Computed values

1. aqueous equilibrium [Pt(SO4)(H2O)3] + SO4²⁻ ⇌ [Pt(SO4)2(H2O)2]²⁻ + H2O, ligand, in any protonation state: sulfate: ωB97M-V/SMD//B3LYP-D4 with 12 explicit outer waters plus a DLPNO-CCSD(T) correction found without them (remark: the same calculation in ωB97M-V/SMD missed its lab check; the method's mean absolute error on like measurements is 2.3 log units) log K for binding at 25 °C 2.6
2. the aqueous equilibrium [Ce(H2PO4)2(H2O)6]⁺ + H2PO4⁻ ⇌ [Ce(H2PO4)3(H2O)6], ligand, in any protonation state: phosphate: ωB97M-V/C-PCM//B3LYP-D4 with no outer waters (remark: the same calculation in ωB97M-V/SMD missed its lab check) log K for binding at 25 °C 7.3
3. the aqueous equilibrium [Ce(H2PO4)(H2O)7]²⁺ + H2PO4⁻ ⇌ [Ce(H2PO4)2(H2O)6]⁺ + H2O, ligand, in any protonation state: phosphate: r2SCAN-D4/SMD//B3LYP-D4 with 12 explicit outer waters (remark: the same calculation in ωB97M-V/SMD missed its lab check; the method's mean absolute error on like measurements is 2.9 log units; Ce's f orbital was held fixed, which can move it by several kJ/mol) log K for binding at 25 °C 4.6
4. the aqueous equilibrium [Fe(C3H4N2)(H2O)5]²⁺ + C3H4N2 ⇌ [Fe(C3H4N2)2(H2O)4]²⁺ + H2O, ligand, in any protonation state: pyrazole: PBE0-D3(BJ)/SMD//B3LYP-D4 with 12 explicit outer waters (remark: the same calculation in ωB97M-V/SMD missed its lab check; the method's mean absolute error on like measurements is 3.3 log units) log K for binding at 25 °C -0.4
5. binding of C6H18N4 to [Ga(H2O)6]³⁺ in water to give [Ga(C6H19N4)(OH)(H2O)2]³⁺ and 3 H2O, ligand, in any protonation state: triethylenetetramine: r2SCAN-D4/SMD//B3LYP-D4 with no outer waters (remark: the same calculation in ωB97M-V/SMD missed its lab check; the method's mean absolute error on like measurements is 10.1 log units) log K for binding at 25 °C 35.5
6. aqueous-phase displacement of H2O from the [Mg(H2O)6]²⁺ ion by Br⁻ to form [MgBr(H2O)5]⁺: ωB97M-V/C-PCM//B3LYP-D4 with no outer waters (remark: the same calculation in ωB97M-V/SMD missed its lab check) log K for binding at 25 °C 1.7
7. substitution of C2H3O2⁻ for H2O in aqueous [Ti(H2O)6]³⁺ to form [Ti(C2H3O2)(H2O)5]²⁺, ligand, in any protonation state: acetate: ωB97M-V/C-PCM//B3LYP-D4 with no outer waters (remark: the same calculation in ωB97M-V/SMD missed its lab check) log K for binding at 25 °C 24.0
8. complex formation in water (C5H7O2⁻ + [V(H2O)6]³⁺ ⇌ [V(C5H7O2)(H2O)4]²⁺ + 2 H2O), ligand, in any protonation state: acetylacetonate: r2SCAN-D4/SMD//B3LYP-D4 with no outer waters (remark: the same calculation in ωB97M-V/SMD missed its lab check; the method's mean absolute error on like measurements is 10.1 log units) log K for binding at 25 °C 28.1
9. reaction [Ru(C2O4)(H2O)4] + C2O4²⁻ ⇌ [Ru(C2O4)2(H2O)2]²⁻ + 2 H2O in aqueous solution, ligand, in any protonation state: oxalate: LC-ωPBE-D3(BJ)/SMD//B3LYP-D4 with no outer waters (remark: the same calculation in ωB97M-V/SMD missed its lab check; the method's mean absolute error on like measurements is 10.4 log units) log K for binding at 25 °C 10.7
10. the aqueous equilibrium [Sn(C2H8NO)(OH)(H2O)2]²⁺ + C2H7NO ⇌ [Sn(C2H8NO)2(OH)2]²⁺ + H2O, ligand, in any protonation state: ethanolamine: PBE0-D3(BJ)/SMD//B3LYP-D4 with 12 explicit outer waters (remark: the same calculation in ωB97M-V/SMD missed its lab check; the method's mean absolute error on like measurements is 3.3 log units) log K for binding at 25 °C 0.9
11. the aqueous equilibrium [Fe(CN)(H2O)5]²⁺ + CN⁻ ⇌ [Fe(CN)2(H2O)4]⁺ + H2O, ligand, in any protonation state: cyanide: ωB97M-V/C-PCM//B3LYP-D4 with no outer waters (remark: the same calculation in ωB97M-V/SMD missed its lab check) log K for binding at 25 °C 11.4
12. binding of C3H2O4²⁻ to [In(C3H2O4)2(H2O)2]⁻ in water to give [In(C3H2O4)3]³⁻ and 2 H2O, ligand, in any protonation state: malonate: ωB97M-V/C-PCM//B3LYP-D4 with no outer waters (remark: the same calculation in ωB97M-V/SMD missed its lab check; a structure keeps a stray imaginary mode) log K for binding at 25 °C 18.6
13. solution equilibrium [Bi(H2O)8]^3+ + C10H12N2O8^4- <=> [Bi(C10H12N2O8)(H2O)2]^- + 6 H2O (water as solvent), ligand, in any protonation state: ethylenediaminetetraacetate: ωB97M-V/C-PCM//B3LYP-D4 with no outer waters (remark: the same calculation in ωB97M-V/SMD missed its lab check) log K for binding at 25 °C 80.1
14. aqueous complexation of the [Al(C2H4NO2)2(H2O)2]⁺ cation by the C2H4NO2⁻ anion to produce [Al(C2H4NO2)3] + 2 H2O, ligand, in any protonation state: glycinate: ωB97M-V/SMD//B3LYP-D4 with 12 explicit outer waters plus a DLPNO-CCSD(T) correction found without them (remark: the same calculation in ωB97M-V/SMD missed its lab check; the method's mean absolute error on like measurements is 2.3 log units) log K for binding at 25 °C 3.8
15. the aqueous equilibrium [Al(H2O)6]³⁺ + C8H4O4²⁻ ⇌ [Al(C8H4O4)(H2O)4]⁺ + 2 H2O, ligand, in any protonation state: phthalate: r2SCAN-D4/SMD//B3LYP-D4 with 12 explicit outer waters (remark: the same calculation in ωB97M-V/SMD missed its lab check; the method's mean absolute error on like measurements is 2.9 log units) log K for binding at 25 °C 5.9
16. reaction [Pb(C2H7NO)(H2O)4]²⁺ + C2H7NO ⇌ [Pb(C2H7NO)2(H2O)]²⁺ + 3 H2O in aqueous solution, ligand, in any protonation state: ethanolamine: LC-ωPBE-D3(BJ)/SMD//B3LYP-D4 with no outer waters (remark: the same calculation in ωB97M-V/SMD missed its lab check; the method's mean absolute error on like measurements is 10.4 log units) log K for binding at 25 °C 7.1
17. aqueous complexation of the [Cu(H2O)4]⁺ cation by the C6H8N3O2⁻ anion to produce [Cu(C6H8N3O2)(H2O)] + 3 H2O, ligand, in any protonation state: L-histidinate: ωB97M-V/SMD//B3LYP-D4 with 12 explicit outer waters (remark: this method missed its lab check; the method's mean absolute error on like measurements is 2.5 log units) log K for binding at 25 °C 9.7, ΔG°_rxn(25 °C) -55.3 kJ mol⁻¹
18. [Y(C6H4O2)(H2O)7]⁺(aq) + C6H4O2²⁻(aq) ⇌ [Y(C6H4O2)2(H2O)4]⁻(aq) + 3 H2O, ligand, in any protonation state: catecholate: ωB97M-V/C-PCM//B3LYP-D4 with no outer waters (remark: the same calculation in ωB97M-V/SMD missed its lab check) log K for binding at 25 °C 30.5
19. formation of [Sr(C10H12N2O8)(H2O)3]²⁻ and 6 H2O from aqueous [Sr(H2O)9]²⁺ and C10H12N2O8⁴⁻, ligand, in any protonation state: ethylenediaminetetraacetate: ωB97M-V/C-PCM//B3LYP-D4 with no outer waters (remark: the same calculation in ωB97M-V/SMD missed its lab check) log K for binding at 25 °C 32.7
20. [Rh(NH3)2(H2O)4]³⁺ + NH3 ⇌ [Rh(NH3)3(H2O)3]³⁺ + H2O in water: ωB97M-V/C-PCM//B3LYP-D4 with no outer waters (remark: the same calculation in ωB97M-V/SMD missed its lab check) log K for binding at 25 °C 13.6
21. coordination of the C2H3O2⁻ anion to [Pt(C2H3O2)(H2O)3]⁺ in water to yield neutral [Pt(C2H3O2)2(H2O)2] and release one H2O, ligand, in any protonation state: acetate: r2SCAN-D4/SMD//B3LYP-D4 with 12 explicit outer waters (remark: the same calculation in ωB97M-V/SMD missed its lab check; the method's mean absolute error on like measurements is 2.9 log units) log K for binding at 25 °C 3.0
22. aqueous equilibrium [Ce(H2O)8]³⁺ + H2NSO3⁻ ⇌ [Ce(H2NSO3)(H2O)8]²⁺, ligand, in any protonation state: sulfamate: ωB97M-V/SMD//B3LYP-D4 with 12 explicit outer waters (remark: this method missed its lab check; the method's mean absolute error on like measurements is 2.5 log units) log K for binding at 25 °C 4.0, ΔG°_rxn(25 °C) -23.0 kJ mol⁻¹
23. binding of C2H8N2 to [Rh(H2O)6]³⁺ in water to give [Rh(C2H8N2)(H2O)4]³⁺ and 2 H2O, ligand, in any protonation state: ethylenediamine: ωB97M-V/SMD//B3LYP-D4 with 12 explicit outer waters plus a DLPNO-CCSD(T) correction found without them (remark: the same calculation in ωB97M-V/SMD missed its lab check; the method's mean absolute error on like measurements is 2.3 log units; a structure keeps a stray imaginary mode) log K for binding at 25 °C 29.9
24. the aqueous equilibrium [Y(SO4)(H2O)7]⁺ + SO4²⁻ ⇌ [Y(SO4)2(H2O)7]⁻, ligand, in any protonation state: sulfate: r2SCAN-D4/SMD//B3LYP-D4 with no outer waters (remark: the same calculation in ωB97M-V/SMD missed its lab check; the method's mean absolute error on like measurements is 10.1 log units) log K for binding at 25 °C 6.9
25. [VO(H2O)5]²⁺ + C6H4O2²⁻ = [VO(C6H4O2)(H2O)3] + 2 H2O (aqueous), ligand, in any protonation state: catecholate: ωB97M-V/SMD//B3LYP-D4 with no outer waters (remark: this method missed its lab check; the method's mean absolute error on like measurements is 9.3 log units) log K for binding at 25 °C 40.2, ΔG°_rxn(25 °C) -229.5 kJ mol⁻¹
26. conversion of [Ag(C3H4N2)(H2O)3]⁺ plus C3H4N2 to [Ag(C3H4N2)2]⁺ plus 3 H2O in aqueous medium, ligand, in any protonation state: pyrazole: r2SCAN-D4/SMD//B3LYP-D4 with no outer waters (remark: the same calculation in ωB97M-V/SMD missed its lab check; the method's mean absolute error on like measurements is 10.1 log units) log K for binding at 25 °C 6.7
27. formation of [Ru(C10H12N2O8)(H2O)]²⁻ and 5 H2O from aqueous [Ru(H2O)6]²⁺ and C10H12N2O8⁴⁻, ligand, in any protonation state: ethylenediaminetetraacetate: r2SCAN-D4/SMD//B3LYP-D4 with no outer waters (remark: the same calculation in ωB97M-V/SMD missed its lab check; the method's mean absolute error on like measurements is 10.1 log units) log K for binding at 25 °C 58.8
28. reaction [Ge(H2O)4]²⁺ + C6H5O7³⁻ ⇌ [Ge(C6H5O7)]⁻ + 4 H2O in aqueous solution, ligand, in any protonation state: citrate: r2SCAN-D4/SMD//B3LYP-D4 with no outer waters (remark: the same calculation in ωB97M-V/SMD missed its lab check; the method's mean absolute error on like measurements is 10.1 log units) log K for binding at 25 °C 43.6
29. formation of [YBr(H2O)7]²⁺ from [Y(H2O)8]³⁺ and Br⁻ in aqueous solution with release of H2O: ωB97M-V/C-PCM//B3LYP-D4 with no outer waters (remark: the same calculation in ωB97M-V/SMD missed its lab check) log K for binding at 25 °C 3.4
30. [Ni(C6H5N3)(H2O)5]²⁺ + C6H5N3 ⇌ [Ni(C6H5N3)2(H2O)4]²⁺ + H2O in water, ligand, in any protonation state: benzotriazole: PBE0-D3(BJ)/SMD//B3LYP-D4 with 12 explicit outer waters (remark: the same calculation in ωB97M-V/SMD missed its lab check; the method's mean absolute error on like measurements is 3.3 log units) log K for binding at 25 °C 2.2
31. reaction [Pb(C2H3N3)(H2O)5]²⁺ + C2H3N3 ⇌ [Pb(C2H3N3)2(H2O)3]²⁺ + 2 H2O in aqueous solution, ligand, in any protonation state: 1,2,4-triazole: ωB97M-V/C-PCM//B3LYP-D4 with no outer waters (remark: the same calculation in ωB97M-V/SMD missed its lab check) log K for binding at 25 °C 0.3
32. reaction of [Co(H2O)6]²⁺ with C9H6NO⁻ in water to give [Co(C9H6NO)(H2O)4]⁺ and 2 H2O, ligand, in any protonation state: 8-hydroxyquinolinate: PBE0-D3(BJ)/SMD//B3LYP-D4 with no outer waters (remark: the same calculation in ωB97M-V/SMD missed its lab check; the method's mean absolute error on like measurements is 10.0 log units) log K for binding at 25 °C 17.4